Computed values

SnGeO4 (Pmmm)
functional: r2SCAN meta-GGA
volume: 11 Å³/atom

Zn2Cd2TeSe2S (P2)
functional: PET-OMAD-S (machine-learned potential)
volume: 26 Å³/atom